Computed values

With r2SCAN+rVV10, we obtain for a surface In atom (bonded to 5 O, and to O of the adsorbate; 1.7 Å below the adsorbate-free surface's top heavy atom; one of 3 alike) beside the adsorbed product of the step OH* + MeSO3H → O3SMe* + H2O on hydroxylated bixbyite In2O3(111), with 3.4 bridging OH per nm² (coverage 0.56 per nm²) (remark: the product may have lower forms) a shortest bond length In-O of 2.11 Å, a longest bond length In-O of 2.25 Å and a bond length In-O (to the adsorbate) of 2.33 Å. With r2SCAN+rVV10, we obtain for a surface In atom (bonded to 4 O, and to C of the adsorbate; 1.4 Å below the adsorbate-free surface's top heavy atom) beside reacted CO (turned into CHO2 (with OH from the slab, on In and Zn)) on OH-terminated amorphous InGaZnO4 (6.9 OH nm⁻²) (coverage 0.86 per nm²) (remark: one small patch, and a learned potential made the glass; the surface is metastable, as it has a lower form; other products may be lower) a shortest bond length In-O of 2.07 Å, a longest bond length In-O of 2.18 Å and a bond length In-C (to the adsorbate) of 2.24 Å.